Computed values

According to r²SCAN, V_O + N near the interface of a-HfO2 on a-SiO2 (model 2) (0.3 Å into the amorphous HfO2 from interface 1) (remark: one site in one model; a metastable level in HSE06; the glass itself may hold the carrier; a nearby site is lower; a lower state of another sort isn't counted; the same calculation in HSE06 missed its lab check) has a transition level above valence band of amorphous HfO2 (+3/+2) of 0.17 eV.